Computed values

PBEsol gives a (110)-oriented Al2 Co1 Rh1 surface (space group No. 123) (4.2-Å-thick slab) a density of states within about 0.2 eV of the Fermi level of 1.018 states/eV per atom, a spin polarisation near the Fermi level of -42.76 % and a largest spin moment on one atom of 0.760 μB. PBEsol predicts that a (101̄0)-oriented Al5 Mo1 surface (space group No. 182) (12.7-Å-thick slab) has a density of states within about 0.2 eV of the Fermi level of 0.343 states/eV per atom. PBEsol gives cubic ZrN a density of states within about 0.2 eV of the Fermi level of 0.330 states/eV per atom and a mean Fermi velocity of 10.35 10⁵ m/s. PW91 predicts that a (010)-oriented FeB-type YPt surface (9.0-Å-thick slab) has a density of states within about 0.2 eV of the Fermi level of 0.574 states/eV per atom. PBE gives a (112̄0)-oriented Ag1 Au2 Pd1 surface (space group No. 187) (4.3-Å-thick slab) a density of states within about 0.2 eV of the Fermi level of 0.653 states/eV per atom. PBEsol predicts that a (010)-oriented B2 Fe1 Ni1 surface (space group No. 31) (15.3-Å-thick slab) (remark: doubtful) has a density of states within about 0.2 eV of the Fermi level of 0.541 states/eV per atom. LDA gives the (001) surface of LiCoAs (space group P4/nmm) (18.2 Å film) a density of states within about 0.2 eV of the Fermi level of 0.823 states/eV per atom. PBE gives a (001)-oriented Ag1 Au4 surface (space group No. 71) (14.7-Å-thick slab) a density of states within about 0.2 eV of the Fermi level of 0.283 states/eV per atom. LDA predicts that a (100)-oriented Bi1 O2 Y2 surface (space group No. 139) (7.8-Å-thick slab) has a density of states within about 0.2 eV of the Fermi level of 0.217 states/eV per atom. PBEsol gives a (110)-oriented fluorite-type Al₂Cu surface (space group No. 225) (10.2-Å-thick slab) (remark: doubtful) a density of states within about 0.2 eV of the Fermi level of 0.324 states/eV per atom. r2SCAN predicts that a (110)-oriented monoclinic CoGe surface (space group No. 12) (10.6-Å-thick slab) has a density of states within about 0.2 eV of the Fermi level of 0.678 states/eV per atom. PBEsol predicts that a (110)-oriented Nb1 Si4 Ti1 surface (space group No. 22) (8.3-Å-thick slab) has a density of states within about 0.2 eV of the Fermi level of 0.488 states/eV per atom.